Calculated properties

1. a-SiO2 slab with 4.1 surface OH per nm², reaction O-H* + PH2(tBu) → O-PH(tBu)* + H2 (PH2(tBu) = (tert-butyl)phosphine), 1.45 nm² cell: ωB97M-V//r²SCAN+rVV10 (remark: r2SCAN+rVV10 missed its lab check on barriers; one patch of a glass that a learned potential made; the slab has a lower form) transition-state energy relative to the adsorbed state 3.02 eV, saddle-point energy relative to the isolated reactants 2.18 eV
2. hydrogen-passivated (2×1) reconstruction of the silicon (001) surface, outside the reaction site, reaction SiH2Cl2(g) → SiH2Cl* + Cl* (dissociative adsorption) at the two atoms of one dimer (bare Si and bare Si), 2.36 nm² cell: r²SCAN+rVV10 (remark: this method missed its lab check on barriers) forward reaction barrier from the adsorbed state 0.05 eV, energy of the transition state above the separated reactants -0.34 eV, reverse barrier 2.07 eV, ΔE‡_overall, largest rise from any state to a subsequent one 0.05 eV